Q: What does r²SCAN give for monoclinic EuCu11SiO4(PO4)3 (Cm, No. 8)?
A: The mass per unit volume is 5.18 g/cm3, the E_hull (compound itself excluded from the hull) is 167 meV/atom and the cohesive energy per atom is 4.74 eV per atom.